First-principles data

Calculations on substitutional Sb on the Zr site in amorphous Ni₅₀Zr₅₀ (averaged over sites) with RPBE on r2SCAN geometries (remark: the same calculation in r2SCAN missed its lab check; a learned potential made the glass; only 2 sites gave a value; sites were chosen for an easy hop of the host's atom) yield an activation energy of the vacancy hop relative to Zr's own (barrier difference less binding) of 0.07 eV.